{"formula": "NaNiAsO4(0001) slab", "sg": "R-3, No. 148", "xc": "r2SCAN+U+rVV10", "surface energy σ [J/m^2]": 0.42}
{"formula": "Ge2(SO3)(SeO3)3(10-11) slab", "sg": "R-3, No. 148", "xc": "r2SCAN+rVV10", "surface energy σ [J/m^2]": 0.95}
{"formula": "HfTa2C3(10-1) slab", "sg": "C2/m, No. 12", "xc": "r2SCAN", "surface energy σ [J/m^2]": 1.80}
{"formula": "Na3PtAg2Sn3", "sg": "Cmc21", "case": "(101) surface", "xc": "r2SCAN", "remark": "perhaps lowered by a distortion", "surface energy σ [J/m^2]": 0.49}
{"formula": "Ba12Zn11PdZr2S28(111) slab", "sg": "Fmm2, No. 42", "xc": "r2SCAN", "surface energy σ [J/m^2]": 0.58}
{"formula": "Li4CuGa2SbS8", "sg": "P-42m", "case": "(211) surface", "xc": "r2SCAN+rVV10", "surface energy σ [J/m^2]": 0.69}
{"formula": "Ca2AlSbO6(02-21) slab", "sg": "R-3, No. 148", "xc": "r2SCAN", "remark": "may be polar", "surface energy σ [J/m^2]": 1.54}
{"formula": "Ba2PdPt(0001) slab", "sg": "P-3m1, No. 164", "xc": "r2SCAN", "surface energy σ [J/m^2]": 0.68}
{"formula": "Ni3Ga2GeSi3", "sg": "P3m1", "case": "(0001) surface, no spin", "xc": "r2SCAN", "surface energy σ [J/m^2]": 0.89}
{"formula": "VPt8(301) slab", "sg": "I4/mmm, No. 139", "xc": "r2SCAN", "surface energy σ [J/m^2]": 1.81}
{"formula": "MgFeRh2(210) slab", "sg": "Fm-3m, No. 225", "xc": "r2SCAN", "surface energy σ [J/m^2]": 2.15}
{"formula": "Li3Zn4In2AlS10(111) slab", "sg": "P1, No. 1", "xc": "r2SCAN+rVV10", "remark": "perhaps lowered by a distortion", "surface energy σ [J/m^2]": 0.79}